First-principles data

BaTeS3 (space group Pnma) by HSE06 => optical dielectric constant 5.60, refractive index 2.37, linear birefringence 0.079, below-gap reflectance 0.165, high-frequency polarizability α∞ 20.4 Å³ per formula unit
rubidium praseodymium selenide RbPrSe2 (space group #166) by HSE06 => optical dielectric constant 4.86, refractive index 2.21, linear birefringence 0.269, below-gap reflectance 0.141, high-frequency polarizability α∞ 17.6 Å³ per formula unit